Q: What does r²SCAN give for amorphous MoN with one Mo atom replaced by Ag (average over sites) (remark: not checked against measurements; a learned potential made the glass; other atoms move most in some hops; some hops end in hardly any well; only 2 sites gave a value; sites were chosen for an easy hop of the host's atom)?
A: The migration energy for exchange with a neighbouring Mo vacancy is 0.34 eV.